Crystal  System  Method  Remark  O 1s XPS binding energy shift (initial-state approximation) referenced to the mean of all O sites in the defect-free film [eV]  Initial-state oxygen 1s core-electron binding energy minus that of the same atom without the defect [eV]
amorphous ternary oxide containing indium and zinc in a mole ratio of 1 to 3  O atom (bonded to 2 In and 2 Zn; 3.84 Å from the defect) at interstitial H (charge -1; as a hydroxyl; nearest metals Zn at 2.2 Å, Zn at 2.4 Å, Zn at 2.5 Å, Zn at 2.5 Å and Zn at 2.6 Å)  DFT-r2SCAN  not checked against measurements; a learned potential made the glass; it may ionize in a larger cell; metals trap two of the electrons, and in HSE06 such forms are almost never as stable as charge +1; without the cell's charged background, about 0.2 eV higher per unit of positive charge; with the core hole its sign may differ  0.31  0.07
a-In–Ga–Zn–O with cation ratio In:Ga:Zn = 2:3:1  O atom (bonded to 2 In and 2 Zn; 3.50 Å from the defect) at an O vacancy with one H 3.4 Å away (charge -1; as H on metal; the missing O was bonded to 2 In, 1 Ga and 1 Zn; the metals nearest to the vacant site are In at 1.5 Å, In at 1.8 Å, In at 2.6 Å, In at 2.8 Å and Ga at 3.4 Å)  DFT-r2SCAN  not checked against measurements; a learned potential made the glass; metals trap two of the electrons, and in HSE06 such forms are almost never as stable as charge +1; without the cell's charged background, about 0.2 eV higher per unit of positive charge; with the core hole its sign may differ  0.30  -0.03
a-In–Ga–Zn–O with cation ratio In:Ga:Zn = 1:3:6  O atom (neighbours Zn at 1.92 Å (which has 3 O), Zn at 1.96 Å (4 O), Zn at 2.03 Å (3 O), In at 2.35 Å (5 O); 2.66 Å from the defect) at an O vacancy (charge 0; the missing O was bonded to 1 Ga and 3 Zn; nearest metals Zn at 1.4 Å, Ga at 1.6 Å, Zn at 2.4 Å, Zn at 2.6 Å and Zn at 3.3 Å)  DFT-r2SCAN  not checked against measurements; a learned potential made the glass; includes a lasting rearrangement of the glass; with the core hole its sign may differ  0.05  0.34
amorphous Ga-Zn oxide (Ga:Zn = 2:1)  O atom (bonded to 1 Ga and 2 Zn; 1.79 Å from the defect) at an O vacancy holding two H (charge +2; as one H on metal and a hydroxyl; the missing O was bonded to 2 Ga and 2 Zn; nearest metals Ga at 1.9 Å, Zn at 1.9 Å, Ga at 2.4 Å, Zn at 2.5 Å and Zn at 3.3 Å)  DFT-r2SCAN  not checked against measurements; a learned potential made the glass; without the cell's charged background, about 0.2 eV higher per unit of positive charge; with the core hole its sign may differ  0.14  0.73